First-principles data

Task: estimate the LDA (VWN) result for trigonal ZrTaNb intermetallic (P3m1, #156).
Answer: D(E) averaged from about 0.2 eV below to about 0.2 eV above E$_{F}$ 1.398 states/eV per atom and mean Fermi velocity ⟨v$_{F}$⟩ 2.882 10⁵ m/s